Calculated properties

With rev-vdW-DF2, we obtain for the band of the Si-H stretch of SiH bonded to three Si (one mode per cell) at the reacting site after the step O-H* + HfCl4 → O-HfCl3* + HCl on (2×1)-reconstructed Si(100) surface with each dimer capped by one OH and one H and all OH on the same side of the row (cell area 1.2 nm²) (remark: not checked against measurements; the product may have lower forms) an IR intensity per cell with the field normal to the surface of 5.4 km/mol.